| formula | symmetry | case | method | mean outward relaxation of the nearest neighbours around the defect [Å] | maximum host-atom displacement Δr_max [Å] |
|---|---|---|---|---|---|
| Pt₆GaSn | P4/mmm | neutral V_Pt defect (next to 8 Pt and 4 Sn), 32-atom supercell | DFT-PBE | -0.050 | 0.119 |
| hexagonal La2O3 | P-3m1 | neutral O vacancy (4-fold site), under +1.5% of biaxial strain in the (0001) plane, 30-atom cell | DFT-PBEsol | 0.076 | 0.092 |
| Ba₂TaSnO₆ | P4/mmm | neutral Ta_Sn defect, 40-atom supercell | DFT-PBEsol | -0.074 | 0.158 |
| Mo₂GaC MAX phase | - | neutral V_Mo defect, 32-atom supercell | DFT-PBEsol | -0.101 | 0.103 |